We ran r²SCAN+rVV10 on Y4SiI5 (#12) and found that its calculated band gap is 0.00 eV.
When Y2Mo4Si3C3 (#15) is calculated with r²SCAN, the calculated band gap is 0.00 eV.
We ran HSE on Ba3CaS4 (#123) and found that its calculated band gap is 3.02 eV.
When Na3PO4 (#31) is calculated with HSE, the calculated band gap is 5.78 eV.
We ran HSE on AgZnScF6 (#163) and found that its calculated band gap is 4.75 eV.
When HgU2I6 (#162) is calculated with HSE, the calculated band gap is 2.34 eV.
In the lab, La2Ti2O7 (P21) shows an optical gap of 4.0 eV. When La2Ti2O7 (C2/m) is calculated with HSE, the calculated band gap is 5.77 eV.
We ran HSE on CoV3(PO4)4 (P1) and found that its calculated band gap is 1.55 eV.